First-principles data

Task: estimate the HSE result for AgAu2Sb (Pmmm) (remark: doubtful).
Answer: mean Fermi velocity 13.53 10⁵ m/s